Compound, Symmetry, Case, Functional, Remark, Total magnetization of the cell [μB], Largest on-site spin moment [μB]
ordered MoS1.75Te0.25, P3m1, "In(Mo) center (site 4 of 4), site fraction 1/12", rVV10, doubtful, 0.080, 0.016
CaTiGeO5, C2/c, "P(O) center (next to 1 Ge), site fraction 1/20", GGA-PBEsol, -, 1, 0.314
VNCl4, P-1, "N(i)^0 center, 36-atom host supercell", r2SCAN+D3(BJ), -, 3, 1.651
BiSbOS2, P4/nmm, "P substituting for S (1-fold site), 25% P", rVV10, "doubtful: the moment doesn't fit the electron count, so bands are partly filled on this k-mesh", 0.836, 0.384